## BeZnSi<sub>2</sub>P<sub>4</sub> [#82]
r2SCAN, harmonic results
frequency of the lowest-lying optic mode at the Brillouin-zone centre (r²SCAN, imaginary taken as negative): 142 cm-1
highest zone-centre mode frequency from r²SCAN, neglecting LO–TO splitting: 558 cm-1
DFT (r2SCAN) frequency of the lowest-lying period-doubling lattice mode (imaginary taken as negative): 98 cm-1
softest unstable phonon frequency calculated with the r2SCAN functional (negative, or 0 if there is none): 0 cm-1
maximum phonon wavenumber at the r2SCAN level: 575 cm-1
average phonon frequency ⟨ω⟩ calculated with r2SCAN: 332 cm-1

## Y4SeS5 [C2/m]
r2SCAN, harmonic results
frequency of the lowest-lying optic mode at the Brillouin-zone centre (r²SCAN, imaginary taken as negative): 67 cm-1
highest zone-centre mode frequency from r²SCAN, neglecting LO–TO splitting: 330 cm-1
DFT (r2SCAN) frequency of the lowest-lying period-doubling lattice mode (imaginary taken as negative): 16 cm-1
softest unstable phonon frequency calculated with the r2SCAN functional (negative, or 0 if there is none): 0 cm-1
maximum phonon wavenumber at the r2SCAN level: 375 cm-1
average phonon frequency ⟨ω⟩ calculated with r2SCAN: 183 cm-1

## Y<sub>6</sub>FeSi<sub>2</sub>S<sub>14</sub> [#143]
harmonic phonons (r2SCAN, with PBEsol+U's Born charges) results
frequency of the lowest-lying optic mode at the Brillouin-zone centre (r²SCAN, imaginary taken as negative): 61 cm-1
highest zone-centre mode frequency from r²SCAN, neglecting LO–TO splitting: 564 cm-1
DFT (r2SCAN) frequency of the lowest-lying period-doubling lattice mode (imaginary taken as negative): 42 cm-1
softest unstable phonon frequency calculated with the r2SCAN functional (negative, or 0 if there is none): 0 cm-1
maximum phonon wavenumber at the r2SCAN level: 576 cm-1
average phonon frequency ⟨ω⟩ calculated with r2SCAN: 227 cm-1

## orthorhombic lanthanum indate [#62], element: O
r2SCAN, harmonic results
frequency of the lowest-lying optic mode at the Brillouin-zone centre (r²SCAN, imaginary taken as negative): 75 cm-1
highest zone-centre mode frequency from r²SCAN, neglecting LO–TO splitting: 611 cm-1
DFT (r2SCAN) frequency of the lowest-lying period-doubling lattice mode (imaginary taken as negative): 56 cm-1
softest unstable phonon frequency calculated with the r2SCAN functional (negative, or 0 if there is none): 0 cm-1
maximum phonon wavenumber at the r2SCAN level: 611 cm-1
average phonon frequency ⟨ω⟩ calculated with r2SCAN: 283 cm-1

## Ti<sub>10</sub>Ge<sub>3</sub>As<sub>3</sub> [#189]
r2SCAN, harmonic results
frequency of the lowest-lying optic mode at the Brillouin-zone centre (r²SCAN, imaginary taken as negative): 100 cm-1
highest zone-centre mode frequency from r²SCAN, neglecting LO–TO splitting: 374 cm-1
DFT (r2SCAN) frequency of the lowest-lying period-doubling lattice mode (imaginary taken as negative): 51 cm-1
softest unstable phonon frequency calculated with the r2SCAN functional (negative, or 0 if there is none): 0 cm-1
maximum phonon wavenumber at the r2SCAN level: 374 cm-1
average phonon frequency ⟨ω⟩ calculated with r2SCAN: 214 cm-1

## ZnInSbSe [#160]
r2SCAN+rVV10, harmonic results
frequency of the lowest-lying optic mode at the Brillouin-zone centre (r²SCAN, imaginary taken as negative): 37 cm-1
highest zone-centre mode frequency from r²SCAN, neglecting LO–TO splitting: 199 cm-1
DFT (r2SCAN) frequency of the lowest-lying period-doubling lattice mode (imaginary taken as negative): 23 cm-1
maximum phonon wavenumber at the r2SCAN level: 211 cm-1
average phonon frequency ⟨ω⟩ calculated with r2SCAN: 125 cm-1
first phonon band gap edge ratio from r2SCAN (upper/lower, 1 when there is no gap): 1

## γ-molybdenum monocarbide
r2SCAN, harmonic results
frequency of the lowest-lying optic mode at the Brillouin-zone centre (r²SCAN, imaginary taken as negative): 514 cm-1
highest zone-centre mode frequency from r²SCAN, neglecting LO–TO splitting: 605 cm-1
DFT (r2SCAN) frequency of the lowest-lying period-doubling lattice mode (imaginary taken as negative): 218 cm-1
softest unstable phonon frequency calculated with the r2SCAN functional (negative, or 0 if there is none): 0 cm-1
maximum phonon wavenumber at the r2SCAN level: 721 cm-1
average phonon frequency ⟨ω⟩ calculated with r2SCAN: 436 cm-1

## Cu2ZnSiTe2S2 [Fmm2]
r2SCAN, harmonic results
frequency of the lowest-lying optic mode at the Brillouin-zone centre (r²SCAN, imaginary taken as negative): 60 cm-1
highest zone-centre mode frequency from r²SCAN, neglecting LO–TO splitting: 420 cm-1
DFT (r2SCAN) frequency of the lowest-lying period-doubling lattice mode (imaginary taken as negative): 39 cm-1
softest unstable phonon frequency calculated with the r2SCAN functional (negative, or 0 if there is none): 0 cm-1
maximum phonon wavenumber at the r2SCAN level: 444 cm-1
average phonon frequency ⟨ω⟩ calculated with r2SCAN: 183 cm-1